Calculations on ordered Sn0.25Si0.75O2 (#12) with LDA yield an E_form of -2.79 eV/atom.
With PBEsol, we obtain for Al2GaInO6 (#8) ((010) plane strained biaxially by +0.75%) a strain energy per atom of 1.124 meV per atom and a mean in-plane normal stress in the tension-positive convention of 2.513 GPa.